Calculated properties

Task: estimate the r2SCAN+rVV10//rev-vdW-DF2 result for the reaction MoCp(CO)2(NO)* → Mo(CO)2(NO)* + (Cp)* on Mo(111) (remark: the same calculation in rev-vdW-DF2 missed its lab check; it probably has a faster way to split).
Answer: activation barrier from the adsorbed reactant 0.84 eV and energy of the transition state relative to the gas-phase reactant -5.39 eV